DFT results

ZrTiFeAl3 (space group R3m) by PBEsol -> elastic constant C13 74.53 GPa, elastic constant C33 240.4 GPa, elastic constant C44 88.25 GPa, maximum local spin moment 1.533 Bohr magnetons, Poisson's ratio (Hill) 0.224, polycrystalline longitudinal sound velocity 7.021 km s⁻¹
MgZnSeTe (space group R3m) by PBEsol -> elastic constant C13 29.98 GPa, elastic constant C33 79.10 GPa, elastic constant C44 14.31 GPa, Poisson's ratio (Hill) 0.333, polycrystalline longitudinal sound velocity 4.003 km s⁻¹, shear sound speed (polycrystalline) 2.005 km s⁻¹